low-density a-InGaZnO4 (ρ = 4.75 g/cm³), O atom (bonded to 2 In and 1 Zn; 3.19 Å from the defect) at interstitial H (charge -1; as a hydroxyl; nearest metals Zn at 2.6 Å, Zn at 2.7 Å, In at 3.0 Å, Ga at 3.5 Å and In at 3.8 Å) by DFT-r2SCAN (remark: such values missed their lab check; a learned potential made the glass; the structure isn't a minimum in HSE06; metals trap two of the electrons, and in HSE06 such forms are almost never as stable as charge +1; includes a lasting rearrangement of the glass) → quadrupole coupling C_Q of ¹⁷O 4.75 MHz, field-gradient asymmetry η 0.85
GaAlAs2 (space group P-4m2) in which Mg replaces 6.25% of the Al atoms (6.8×10²⁰ cm⁻³), ordered-alloy model without spin-orbit coupling, periodic arrangement of neutral dopant atoms, undoped bulk r2SCAN cell dimensions by HSE06 on r2SCAN geometries (remark: this method missed its lab check) → optical effective mass along c (undoped host with as many holes in rigid bands) 0.467 m_e, optical effective mass perpendicular to c (undoped host with as many holes in rigid bands) 0.471 m_e
Si(110) with a monolayer of H (one on each outermost Si atom), etch step (*Si)(*SiH)2SiH + F(g) → (*Si)(*SiH)2Si• + HF(g) (F• taking H), simulation cell of 1.25 nm² by RPBE//r2SCAN+rVV10 (remark: not checked against measurements) → reaction energy (from the separated reactants to the separated products) -2.62 eV, reaction energy (from the separated reactants to the adsorbed products, before desorption) -2.68 eV, desorption energy of the gaseous product 0.06 eV
solid Cr(tBu-amd)2(C4H6N3) (C4H6N3 has SMILES Cc1n[n-]c(C)n1), 2 formula units per primitive cell of the C2/c molecular crystal by r2SCAN-D4//rev-vdW-DF2 (remark: the same calculation in rev-vdW-DF2 missed its lab check on differences between like compounds) → static sublimation energy (no vibrations) 130.6 kJ/mol, sublimation enthalpy at 298 K 125.8 kJ/mol, D4 dispersion part of the static sublimation energy 93.6 kJ/mol
reaction Al(CH3)3* → Al(CH3)2* + CH3* on the Al/Rh termination of RhAl(110) precovered by Cl at 5.9 per nm², in-plane cell area 1.01 nm² by RPBE//rev-vdW-DF2 (remark: the layer rearranges into a higher form than its reference, and a lower one may exist) → reverse activation barrier from the separately adsorbed products 0.58 eV, energy of the transition state relative to the gas-phase reactant 0.91 eV
bare GaN(10-10), ordered monolayer of the phosphonic acid C10H6F17O3P (R-PO(OH)2 → RPO3H* + H*, R = 1H,1H,2H,2H-perfluorodecyl, H* on a surface anion), 2.43 molecules per nm², 2 per cell by r2SCAN+rVV10 on rev-vdW-DF2 geometries (remark: not checked against measurements; protons moved, so the layer isn't quite the equation's product) → reaction energy per molecule (from the uncoated surface and the gas, negative if favourable) -6.27 eV
GeH4 adsorbed on bare rutile TiO2(110), coverage 0.87 per nm², intact by r2SCAN+rVV10 (remark: at best metastable, as a reacted form is lower in r2SCAN+rVV10) → net Bader charge on the adsorbate 0.06 e, vacuum level shift on adsorption -0.44 eV
Sn impurity in a Σ7 [-111](321) symmetric tilt boundary of BCC Mo, 1.08 solutes per nm² of boundary by RPBE (remark: the same calculation in r2SCAN missed its lab check) → segregation energy from its most stable site in bulk Mo (negative if bound) (most stable site) -0.91 eV
amorphous 2:3:1 indium-gallium-zinc oxide, O atom (bonded to 1 In and 2 Ga; 3.36 Å from the defect) at interstitial H (charge -1; as a hydroxyl; nearest metals In at 2.6 Å, Ga at 2.6 Å, In at 2.7 Å, Ga at 2.8 Å and In at 2.8 Å) by DFT-r2SCAN (remark: such values missed their lab check; a learned potential made the glass; metals trap two of the electrons, and in HSE06 such forms are almost never as stable as charge +1; includes a lasting rearrangement of the glass) → quadrupole coupling C_Q of ¹⁷O 5.21 MHz, field-gradient asymmetry η 0.41
a-In-Ga-O (cation ratio In:Ga = 1:5), O atom (bonded to 4 Ga; 3.76 Å from the defect) at an O vacancy (charge 0; the missing O was bonded to 3 Ga; nearest metals Ga at 1.4 Å, Ga at 1.7 Å, Ga at 2.8 Å, Ga at 3.1 Å and Ga at 3.3 Å) by HSE06 on r2SCAN geometries (remark: such values missed their lab check; a learned potential made the glass; includes a lasting rearrangement of the glass) → quadrupole coupling C_Q of ¹⁷O -2.29 MHz
Ni2Al3 (space group P-3m1), free-standing 1.8 nm thick (10-10) film, 16 atomic layers, both faces Al-terminated, 300 K, current along [1-210] by RPBE on rescaled r2SCAN geometries (remark: not checked against measurements) → ballistic conductance per width 11.8 G₀/nm, ballistic conductance per cross-sectional area 0.499 ×10¹⁵ S/m², ratio to the bulk's ballistic conductance per area 0.866, ratio to the bulk's conductivity (at the same constant relaxation time) 0.738
α-quartz SiO2, carbon-lithium pair (C_O–Li_i), overall spin moment 1 μB when the defect charge is +2, 2 μB when it is +1, metastable arrangement when it is +1 by HISS (remark: one charge is never the lowest (negative U); the pair isn't bound at some charges; this method missed its lab check) → transition level above valence band (+2/+1) 4.48 eV, transition level below conduction band (+2/+1) 4.49 eV
a-In-Ga-O (cation ratio In:Ga = 1:2), In atom (bonded to 4 O; to 5 O without the defect; 3.68 Å from the defect) at an O vacancy (charge 0; the missing O was bonded to 3 Ga; nearest metals Ga at 1.4 Å, Ga at 1.6 Å, Ga at 2.3 Å, In at 3.2 Å and In at 3.7 Å) by LAK on r2SCAN geometries (remark: such values missed their lab check, which had only other elements; a learned potential made the glass; includes a lasting rearrangement of the glass) → quadrupole coupling C_Q of ¹¹⁵In -347 MHz
a-In-Ga-O (cation ratio In:Ga = 1:1), In atom (neighbours O at 2.08, 2.10, 2.13 and 2.23 Å; H at 1.89 Å; nearest metal In at 3.15 Å; 1.89 Å from the defect) at an O vacancy holding one H (charge 0; as H on metal; the missing O was bonded to 2 In and 1 Ga; nearest metals Ga at 2.0 Å, In at 2.0 Å, In at 2.1 Å, In at 3.7 Å and Ga at 3.7 Å) by HSE06 on r2SCAN geometries (remark: a learned potential made the glass; it may ionize in a larger cell; this form is never the stable one in HSE06) → net s spin on the atom (in its PAW sphere) -0.003 electrons, net p spin on the atom (in its PAW sphere) 0.011 electrons, net d spin on the atom (in its PAW sphere) 0.007 electrons
uncovered (110) face of tantalum, Si atom (in SiH3; bonded to 3 H, and to 3 Ta of the surface; one of 2 alike) of the adsorbed product of the step Si2H6 → SiH3* + SiH3*, at a coverage of 0.81/nm² by PBEsol ΔSCF on r2SCAN+rVV10 geometries (remark: its lab check passed, but had no case like this; the product may have lower forms) → core-level Si 2p3/2 binding energy (from the Fermi level, calibrated to one measured line) 99.54 eV
θ-Al2O3, gallium-magnesium pair (GaAl–MgAl), charge 0, spin 1/2, on the Al site with 4 O at a mean 1.77 Å and the Al site with 6 O at a mean 1.93 Å, about C1 symmetry, nucleus: O with 2 Al at 1.82 to 1.97 Å and 1 Mg at 2.13 Å, with the most spin by DFT-HSE06 (remark: HSE06, which gave the structure, may spread the hole too far) → isotropic ¹⁷O hyperfine coupling a -49.8 MHz, axial ¹⁷O hyperfine coupling b (A∥ = a + 2b) -121 MHz, quadrupole coupling eQVzz/h of ¹⁷O -13.8 MHz, field-gradient asymmetry η 0.31, net spin on the atom (in its Voronoi cell) 0.799 electrons, net s spin on the atom (in its PAW sphere) 0.012 electrons
vapor-phase ligand metathesis of Ti(CH3)Cl3 with SiH2Cl2 giving TiHCl3 and SiHCl2CH3 by r2SCAN-D4//ωB97X-D3(BJ) (remark: not checked against measurements) → activation enthalpy at 298 K (from separated reactants, singlet path) 92.6 kJ/mol
ordered Hf0.5Zr0.5O2 (space group Pc, #7), carbon-scandium pair (CO–ScHf), polar orthorhombic phase, Hf and Zr in alternate (001) planes, charge +2, spin 1/2, on the O site with 1 Hf and 2 Zr at a mean 2.11 Å, about C1 symmetry, nucleus: O with 2 Zr at 2.12 to 2.26 Å, 1 Sc at 2.15 Å and 1 Hf at 2.20 Å, 2.68 Å from the atom with the most spin by DFT-HSE06 → principal ¹⁷O hyperfine value (smallest in size) -7.26 MHz, principal ¹⁷O hyperfine value (middle in size) -7.28 MHz, principal ¹⁷O hyperfine value (largest in size) -14.4 MHz, core-polarization part of the isotropic ¹⁷O hyperfine coupling 1.52 MHz
reaction Ru(CH3)Cp(CO)2* → RuCp(CO)2* + CH3* on Ru(0001) precovered with 6.3 CH3 per nm², in-plane cell area 1.59 nm² by harmonic transition-state theory on RPBE//rev-vdW-DF2 (remark: the layer rearranges into a higher form than its reference, and a lower one may exist; the search may have missed a lower arrangement of the layer; may be too fast, as any rise to the separated fragments isn't counted; the reactant is unbound in this method, so this means little) → log10 of the forward rate constant in s⁻¹ (200 °C) 4.3, log10 of the forward rate constant in s⁻¹ (300 °C) 5.8, log10 of the forward rate constant in s⁻¹ (400 °C) 6.8
C on O's site with added H near the interface of amorphous Al2O3 on β-Ga2O3(-201), 3.4 Å inside β-phase Ga2O3 from interface #1 by DFT-HSE06 (remark: one site in one model; a metastable level; includes a wider rearrangement of the stack; this method missed its lab check) → transition level above valence band of β-Ga2O3 (+3/+2) 3.02 eV
initially bare Ag(100), after adsorbing 24.1 O per nm², 1.33 nm² cell by rev-vdW-DF2//r2SCAN+rVV10 (remark: a rebuilt layer, which a real surface needn't reach; r2SCAN+rVV10 missed its lab check on level shifts; the slab may be too thin) → work function 5.62 eV, change in work function from the unmodified surface 1.09 eV
OsSi (space group Pm-3m), free-standing 1.18 nm diameter [110] nanowire, 36 atoms per repeat, as Os18Si18 by DFT-r2SCAN (remark: not checked against measurements; magnetic here, unlike the bulk, perhaps spuriously) → excess energy over the bulk crystal (0 K) 0.683 eV/atom, excess energy per nominal surface area (0 K) 2.55 J/m²
single Mo atom adsorbed on monolayer 1T-PtSe2 by r2SCAN+rVV10 → distance to the nearest Se atom (at the easiest hop's saddle) 2.41 Å, height above the clean surface's outermost atom (at the easiest hop's saddle) 0.99 Å, Bader charge (at the easiest hop's saddle) 0.86 e, magnitude of its Hirshfeld spin moment (at the easiest hop's saddle) 3.37 μB
SiCl4* → SiCl3* + Cl* on Co/Si-terminated CoSi(100) with 1.9 EtCp/nm² preadsorbed, in-plane cell area 1.56 nm² by harmonic transition-state theory on RPBE//rev-vdW-DF2 (remark: DFT didn't follow the whole path; may be too fast, as any rise to the separated fragments isn't counted; the reactant is unbound in this method, so this means little) → log10 of the forward rate constant in s⁻¹ (200 °C) 4.9, log10 of the forward rate constant in s⁻¹ (300 °C) 6.3, log10 of the forward rate constant in s⁻¹ (400 °C) 7.2